DFT results

HSE predicts that BaAuZn2Ga (space group Fmm2) has a calculated energy band gap of 0.00 eV.
HSE gives a (010) slab of Pt₇Cu₅ (space group #12) (8.1 Å thick film) (remark: doubtful: it includes the strain energy of another functional's geometry) a surface formation energy of 2.02 J m-2.
vdW-DF3-opt2 predicts that a sheet of PdNb2S4Se2 (space group C2/m) (1 layer) has an enthalpy of formation of -0.83 eV atom⁻¹.
GGA-PBEsol predicts that Sn_{Au} in tetra-auricupride (AuCu) (site fraction 1/16) has a density of states within about 0.4 eV of the Fermi energy of 0.292 states/eV per atom.
r²SCAN predicts that a (100) slab of MnFeAl (space group #129) (5.6 Å thick film) has a surface formation energy of 2.00 J m-2.
r2SCAN+rVV10 predicts that Pb_{Ga} (site 2 of 6) in Ga₆AlSb₇ (space group #8) (site fraction 1/18) (remark: doubtful) has a ΔE_sub of 1.27 eV.
r²SCAN gives a (112̄0) slab of LaIrGe (space group #194) (6.4 Å thick film) a surface formation energy of 1.39 J m-2.
GGA-PBEsol gives Pd_{Co} (site 2 of 3) in Co₃NiSi₂ (space group #31) (site fraction 1/12) a density of states within about 0.4 eV of the Fermi energy of 0.792 states/eV per atom, a DOS spin polarization near EF of -20.48 %, a total magnetic moment per cell of 5.178 Bohr magnetons and a maximum site-projected spin moment of 0.596 Bohr magnetons.